Simulation summary

DFT-LDA gives GaIn3O6 in #148 (R-3 atomic arrangement with 12% mixed pairs) (remark: doubtful: it includes the strain energy of another functional's geometry) a relative energy E_rel (reference: R3 ordering) of 7.631 meV atom⁻¹.
MACE-MPA-0+D3(BJ) (machine-learned potential) predicts that Al3GaO6 in #148 (R-3 atomic arrangement with 12% mixed pairs) has a relative energy E_rel (reference: R3 ordering) of 2.995 meV atom⁻¹.